DFT results

Calculations on Ba$_2$MnHgS$_4$ (P4/mmm) (AFM, alternating (001) planes) with PBE yield a mass density of 4.522 g/cc and a mean nearest-neighbour distance of 2.582 angstrom.
Calculations on TiTaC$_2$ (R$\bar{3}$m) (uniaxial strain ε = -1% along [0001]) with PET-OMat-S (machine-learned potential) yield an E(ε) − E(0) of 1.374 meV atom⁻¹ and a uniaxial normal stress (compression negative) of -4.017 GPa.